Calculated properties

* hydrogen-passivated Si(110) surface with one H per outermost Si atom, Xe atom (no bond to the surface) of reacted XeF2 (split into Xe (with no bond to the surface) and 2 × F (on Si)), surface coverage 0.80 nm⁻²: r2SCAN ΔSCF on r2SCAN+rVV10 geometries (remark: not checked against measurements; other products may be lower) Xe 3d5/2 binding energy shift relative to Xe bonded to 2 F in gas-phase XeF<sub>2</sub> -4.55 eV, initial-state contribution to the Xe 3d5/2 core-level shift relative to Xe bonded to 2 F in gas-phase XeF<sub>2</sub> -3.53 eV, Xe 3d5/2 BE shift due to final-state effects, referenced to Xe with 2 bonded F neighbors in XeF<sub>2</sub> vapor -1.02 eV